DFT results

compound & symmetry & case & theory & remark & result \\
\hline
Cr$_{2}$SrC$_{2}$ & I4/mmm & - & DFT (r2SCAN) & - & lattice parameter a 3.676 Å; c lattice constant 10.77 Å; mass per unit volume 4.921 g cm⁻³; mean NN distance 2.244 Å; shortest Sr–neighbor distance in the first coordination shell 3.223 Å; distance from strontium to the furthest atom in its first coordination sphere 3.676 Å \\
V6RuCo & Pm-3 & - & PET-OMat-S (machine-learned potential) & - & bulk modulus B$_{0}$ 211 GPa \\
Mg$_{2}$SrSi$_{2}$ & I4/mmm & - & SevenNet-l3i5 (machine-learned potential) & - & ΔH$_{f}$ -0.3 eV atom⁻¹ \\
Al2B2P3As & P3m1 & - & HISS & - & calculated VBM–CBM gap 1.0 eV \\
In$_{3}$Pd$_{2}$Rh & P4/mmm & - & rVV10 & - & calculated VBM–CBM gap 0.0 eV \\
MgPbSSe & P6$_{3}$mc & at 1 GPa & r²SCAN+rVV10 & without LO-TO splitting & highest optical phonon frequency at Γ 344 cm⁻¹ \\
dolomite MgCaC$_{2}$O$_{6}$ & R-3 & under uniaxial strain of +1.5% in the [0001] direction & DFT (PBEsol) & - & strain energy 0.455 meV/atom; σ (uniaxial, tension positive) 1.239 GPa \\
Tl$_{2}$MgSrCl$_{6}$ & R-3 & - & DFT (PBEsol) & - & directional harmonic mean hole mass ⟨1/m$_{h}$*⟩⁻¹ 2.465 m0; VRH shear modulus G 8.57 GPa; VRH Young's modulus 23.10 GPa; second-order elastic constant C$_{11}$ 43.41 GPa; second-order elastic constant C$_{12}$ 25.73 GPa \\
RbScGeCl6 & P312 & -2.25% biaxial strain in the (10-10) plane, other dimensions held & hybrid DFT (HSE06) & - & calculated VBM–CBM gap 4.4 eV \\
FeZrBa$_{2}$O$_{6}$ & Fm-3m & - & DFT (r2SCAN) & without LO-TO splitting & highest optical phonon frequency at Γ 718 cm⁻¹ \\
InGa6P7 & R3m & at 6 GPa & hybrid DFT (HSE06) & - & calculated VBM–CBM gap 1.8 eV \\
V$_{2}$CPb & P6$_{3}$/mmc & - & DFT (r2SCAN) & - & lowest zone-centre optic mode frequency (negative when imaginary) 45.81 cm⁻¹ \\
Rh$_{9}$MoCr$_{2}$ & P-3m1 & - & PBEsol+SOC & - & magnetic moment 0.3 μB/atom \\
CdZn3O4 & P-4m2 & +0.5% uniaxial strain along [001] & MACE-MPA-0 (machine-learned potential) & without LO-TO splitting & highest optical phonon frequency at Γ 511 cm⁻¹ \\
MgNi2Al & P63/mmc & - & LAK & - & ΔH$_{f}$ -0.2 eV atom⁻¹ \\
Cd$_{5}$ZnMgO$_{7}$ & Cm & - & r²SCAN+D4 & - & directional harmonic mean hole mass ⟨1/m$_{h}$*⟩⁻¹ 0.377 m0 \\
Nb$_{2}$BaNaO$_{6}$ & P4/mmm & - & DFT (PBEsol) & - & D(E) averaged from about 0.2 eV below to about 0.2 eV above E$_{F}$ 0.175 states/eV per atom; VRH shear modulus G 105.5 GPa; VRH Young's modulus 266.9 GPa; second-order elastic constant C$_{11}$ 325.8 GPa; second-order elastic constant C$_{12}$ 156.2 GPa; second-order elastic constant C$_{13}$ 88.39 GPa \\
NiIrSb & P4/nmm & - & HSEsol & - & volume per atom 15 Å3/atom \\
La2Pd2ZnHgGa4 & C222 & - & hybrid DFT (HSE06) & - & calculated VBM–CBM gap 0.0 eV \\
BeLiAs & P6$_{3}$mc & - & RPA@r²SCAN & - & ΔH$_{f}$ -0.6 eV atom⁻¹ \\
Ca2SnBi & P4/mmm & - & BEEF-vdW & - & D(E) averaged from about 0.4 eV below to about 0.4 eV above E$_{F}$ 0.467 states/eV per atom \\
ordered Sn$_{0.125}$Si$_{0.875}$ & R3m & -1% equibiaxial strain in (0001) & DFT (r2SCAN) & - & volume per atom 21 Å3/atom \\
Nb$_{2}$TaSi$_{6}$ & C222 & - & DFT (LDA) & - & D(E) averaged from about 0.2 eV below to about 0.2 eV above E$_{F}$ 0.372 states/eV per atom \\
NbSi & Cmcm & - & DFT (PBEsol) & without LO-TO splitting & highest optical phonon frequency at Γ 461 cm⁻¹ \\